At the vdW-DF-cx level, the neutral chlorine vacancy (V(Cl)) in potassium tetrachloropalladate(II) (P4/mmm) (28-atom simulation cell, +0.75% equibiaxial strain parallel to (001)) shows a net spin magnetic moment per cell of 1 μ_B and a max. atomic spin moment ms of 0.655 μ_B.

At the DFT-PBE level, a mercury atom occupying a lithium lattice site (Hg(Li)) in lithium fluoride (I4/mmm) (1-in-16 doping, with +0.5% equibiaxial strain parallel to (001)) shows a net spin magnetic moment per cell of 1 μ_B and a max. atomic spin moment ms of 0.220 μ_B.

At the DFT-PBEsol level, an arsenic atom occupying an oxygen lattice site (As(O)) (next to 2 Ti) in Ti3SiO8 (P-4m2) (on 1 of 16 sublattice sites) shows a net spin magnetic moment per cell of 1 μ_B and a max. atomic spin moment ms of 0.350 μ_B.

At the DFT-PBEsol level, a neutral Ga vacancy (site 2 of 2) in InGa2Al2N5 (R3m) (30-atom cell) (remark: doubtful: the moment doesn't fit the electron count, so bands are partly filled on this k-mesh) shows a net spin magnetic moment per cell of 2.75 μ_B and a max. atomic spin moment ms of 0.439 μ_B.

According to PBE+U, the neutral aluminum vacancy (V(Al)) in MnAlO3 (P-1) (30-atom simulation cell) has a net spin magnetic moment per cell of 1 μ_B and a max. atomic spin moment ms of 3.725 μ_B.

At the SCAN level, a carbon atom occupying a nitrogen lattice site (C(N)) (next to 2 Al and 2 Ga) in GaAl2N3 (Cmc2_1) (on 1 of 18 sublattice sites) shows a net spin magnetic moment per cell of 1 μ_B and a max. atomic spin moment ms of 0.323 μ_B.

At the PW91 level, the neutral selenium vacancy (V(Se)) (site 5 of 5) in Cd3Hg3Se5Te (P3m1) (36-atom simulation cell) shows a net spin magnetic moment per cell of 0.000 μ_B and a max. atomic spin moment ms of 0.000 μ_B.

At the revPBE level, the neutral tungsten vacancy (V(W)) (site 2 of 3) in ordered W0.75Mo0.25O3 (P4mm) (32-atom simulation cell) shows a net spin magnetic moment per cell of 1.907 μ_B and a max. atomic spin moment ms of 0.312 μ_B.

At the B3LYP level, Se substituting for As (site 3 of 3) in Al2AsSb (P1) (1 in 6) (remark: doubtful) shows a net spin magnetic moment per cell of 0.000 μ_B and a max. atomic spin moment ms of 0.026 μ_B.

According to DFT-PBEsol, a niobium atom occupying a titanium lattice site (Nb(Ti)) (site 1 of 2) in ordered Hf0.25Ti0.75O2 (Cmmm) (on 1 of 6 sublattice sites) has a net spin magnetic moment per cell of 0.967 μ_B and a max. atomic spin moment ms of 0.168 μ_B.

According to DFT-PBE, the neutral oxygen vacancy (V(O)) in spinel zinc chromite (28-atom simulation cell) (remark: not the ground state) has a net spin magnetic moment per cell of 24 μ_B and a max. atomic spin moment ms of 3.125 μ_B.

According to DFT-PBEsol, a cobalt atom occupying a nickel lattice site (Co(Ni)) (next to 4 Al and 10 Ni) in Ni3Al2 (P4/mmm) (on 1 of 24 sublattice sites) (remark: doubtful) has a net spin magnetic moment per cell of 2.402 μ_B.